Computed values

Q: What does r2SCAN give for NbAgIn2 in #123?
A: The mean Bader atomic volume of niobium is 17.7 Å3, the mean Bader atomic volume of silver is 19.7 Å3 and the mean Bader atomic volume of indium is 20.0 Å3.

Q: What does r²SCAN+U give for W2O5 in #65?
A: The mean Bader atomic volume of tungsten is 10.1 Å3 and the mean Bader atomic volume of oxygen is 14.1 Å3.

Q: What does r²SCAN+rVV10 give for Tl2(SeH)Cl in #11?
A: The mean Bader atomic volume of thallium is 30.0 Å3, the mean Bader atomic volume of hydrogen is 6.9 Å3, the mean Bader atomic volume of selenium is 31.4 Å3 and the mean Bader atomic volume of chlorine is 30.8 Å3.

Q: What does r2SCAN give for La2Cu3Zn in #69?
A: The mean Bader atomic volume of lanthanum is 23.1 Å3, the mean Bader atomic volume of copper is 20.2 Å3 and the mean Bader atomic volume of zinc is 20.3 Å3.

Q: What does r2SCAN give for Sc4HfZn5 in #123?
A: The mean Bader atomic volume of scandium is 12.2 Å3, the mean Bader atomic volume of hafnium is 17.2 Å3 and the mean Bader atomic volume of zinc is 23.4 Å3.

Task: estimate the r²SCAN+rVV10 result for C12H24Cl2CuN4O18Sr2 in #2.
Answer: mean Bader atomic volume of strontium 16.6 Å3, mean Bader atomic volume of copper 9.9 Å3, mean Bader atomic volume of carbon 7.3 Å3, mean Bader atomic volume of oxygen 17.5 Å3, mean Bader atomic volume of nitrogen 14.1 Å3 and mean Bader atomic volume of hydrogen 2.7 Å3

Q: What does r2SCAN give for Ag3F8 in #14?
A: The mean Bader atomic volume of silver is 14.1 Å3 and the mean Bader atomic volume of fluorine is 13.4 Å3.

Q: What does r2SCAN give for Hf6PdTe2 in #189?
A: The mean Bader atomic volume of hafnium is 17.9 Å3, the mean Bader atomic volume of palladium is 23.9 Å3 and the mean Bader atomic volume of tellurium is 29.1 Å3.